Within r2SCAN, Cu1 Ga2 Y1 (Cmmm, #65) is found to have a number of 4d electrons per yttrium atom in filled states of 2.0, an occupied Y 4d band center relative to the Fermi level of -2.20 eV, a number of 3d electrons per copper atom in filled states of 9.7, an occupied Cu 3d band center relative to the Fermi level of -3.61 eV, a number of 4s electrons per gallium atom in filled states of 1.1 and an occupied Ga 4s band center relative to the Fermi level of -6.82 eV.
Within r2SCAN, Y3Co4 (Immm) is found to have a number of 4d electrons per yttrium atom in filled states of 2.1, an occupied Y 4d band center relative to the Fermi level of -2.00 eV, a number of 3d electrons per cobalt atom in filled states of 7.8 and an occupied Co 3d band center relative to the Fermi level of -2.25 eV.
Ce1 Fe1 Si2 (P-1, #2) was studied in r2SCAN, where its number of 3p electrons per silicon atom in filled states equals 2.8 and its occupied Si 3p band center relative to the Fermi level equals -3.34 eV.
Within r2SCAN+rVV10, Na2NpSbTe4 (P2/m) is found to have a number of 5s electrons per tellurium atom in filled states of 1.8, a Te 5s-band center vs. VBM (occupied states) of -10.86 eV, a number of 5p electrons per tellurium atom in filled states of 4.6 and a Te 5p-band center vs. VBM (occupied states) of -2.31 eV.
Within r2SCAN, CaIrSiO6 (P-31c) is found to have a number of 5d electrons per iridium atom in filled states of 6.1, an Ir 5d-band center vs. VBM (occupied states) of -4.78 eV, a number of 3p electrons per silicon atom in filled states of 0.8, a Si 3p-band center vs. VBM (occupied states) of -5.47 eV, a number of 2p electrons per oxygen atom in filled states of 5.0 and an O 2p-band center vs. VBM (occupied states) of -3.39 eV.
Within r2SCAN, Ag1 Ba1 F5 (C2/c, #15) is found to have a number of 4d electrons per silver atom in filled states of 8.9, an Ag 4d-band center vs. VBM (occupied states) of -4.20 eV, a number of 5p electrons per barium atom in filled states of 6.0, a Ba 5p-band center vs. VBM (occupied states) of -10.19 eV, a number of 2p electrons per fluorine atom in filled states of 5.6 and a F 2p-band center vs. VBM (occupied states) of -3.09 eV.
K1 Po2 Rb3 (P-4m2, #115) was studied in r2SCAN+rVV10, where its number of 4p electrons per rubidium atom in filled states equals 6.0, its Rb 4p-band center vs. VBM (occupied states) equals -11.02 eV, its number of 3p electrons per potassium atom in filled states equals 6.0, its K 3p-band center vs. VBM (occupied states) equals -13.91 eV, its number of 6p electrons per polonium atom in filled states equals 5.3 and its Po 6p-band center vs. VBM (occupied states) equals -0.27 eV.
Ag1 Au1 Cs4 O1 (P21/m, #11) was studied in r2SCAN, where its number of 5p electrons per cesium atom in filled states equals 5.9, its Cs 5p-band center vs. VBM (occupied states) equals -8.65 eV, its number of 4d electrons per silver atom in filled states equals 10, its Ag 4d-band center vs. VBM (occupied states) equals -3.02 eV, its number of 5d electrons per gold atom in filled states equals 10 and its Au 5d-band center vs. VBM (occupied states) equals -2.51 eV.
LaCu11Ga (C2/m) was studied in r2SCAN, where its number of 5d electrons per lanthanum atom in filled states equals 2.5, its occupied La 5d band center relative to the Fermi level equals -2.96 eV, its number of 4f electrons per lanthanum atom in filled states equals 0.2, its occupied La 4f band center relative to the Fermi level equals -2.34 eV, its number of 3d electrons per copper atom in filled states equals 9.8 and its occupied Cu 3d band center relative to the Fermi level equals -3.17 eV.
Bi2V3(PO4)6 (P1) was studied in r2SCAN+U, where its number of 3p electrons per phosphorus atom in filled states equals 1.0, its P 3p-band center vs. VBM (occupied states) equals -6.19 eV, its number of 2p electrons per oxygen atom in filled states equals 5.0 and its O 2p-band center vs. VBM (occupied states) equals -4.03 eV.
BaPtGa2 (Cmcm) was studied in r2SCAN, where its number of 4p electrons per gallium atom in filled states equals 2.4 and its occupied Ga 4p band center relative to the Fermi level equals -2.95 eV.
Cs2SnSb (Pmc21) was studied in r2SCAN+rVV10, where its number of 5s electrons per antimony atom in filled states equals 1.7, its Sb 5s-band center vs. VBM (occupied states) equals -9.03 eV, its number of 5p electrons per antimony atom in filled states equals 4.1 and its Sb 5p-band center vs. VBM (occupied states) equals -2.10 eV.
Within r2SCAN+rVV10, K2NaAlAs2 (Ibam) is found to have a number of 3p electrons per potassium atom in filled states of 6.0, a K 3p-band center vs. VBM (occupied states) of -14.59 eV, a number of 3p electrons per aluminum atom in filled states of 1.9, a number of 4s electrons per arsenic atom in filled states of 1.6, an As 4s-band center vs. VBM (occupied states) of -9.68 eV and a number of 4p electrons per arsenic atom in filled states of 4.4.
Within r2SCAN, Cu1 Eu1 Ga3 (I4mm, #107) is found to have a number of 4s electrons per gallium atom in filled states of 1.1, an occupied Ga 4s band center relative to the Fermi level of -6.34 eV, a number of 4p electrons per gallium atom in filled states of 2.1 and an occupied Ga 4p band center relative to the Fermi level of -3.12 eV.
O8 P2 Sn1 Ti1 (P21/m, #11) was studied in r2SCAN+rVV10, where its number of 3d electrons per titanium atom in filled states equals 1.9, its Ti 3d-band center vs. VBM (occupied states) equals -4.62 eV, its number of 5s electrons per tin atom in filled states equals 1.7, its Sn 5s-band center vs. VBM (occupied states) equals -3.05 eV, its number of 5p electrons per tin atom in filled states equals 1.0 and its Sn 5p-band center vs. VBM (occupied states) equals -3.60 eV.
Within r2SCAN, Cs3 O6 Rh2 (R-3, #148) is found to have a number of 5p electrons per cesium atom in filled states of 5.9, an occupied Cs 5p band center relative to the Fermi level of -8.15 eV, a number of 4d electrons per rhodium atom in filled states of 6.9, an occupied Rh 4d band center relative to the Fermi level of -3.79 eV, a number of 2p electrons per oxygen atom in filled states of 4.9 and an occupied O 2p band center relative to the Fermi level of -3.08 eV.